a-InGaZnO4 at a low density of 5.53 g/cm³, Zn atom (bonded to 4 O; 3.15 Å from the defect) at an O vacancy (charge 0; the missing O was bonded to 1 In, 1 Ga and 1 Zn; nearest metals Ga at 1.6 Å, In at 1.8 Å, Zn at 1.9 Å, Zn at 3.1 Å and Zn at 3.1 Å)
functional: HSE06 on r²SCAN geometries
remark: such values missed their lab check; a learned potential made the glass; includes a lasting rearrangement of the glass
quadrupole coupling C_Q of ⁶⁷Zn: 23.5 MHz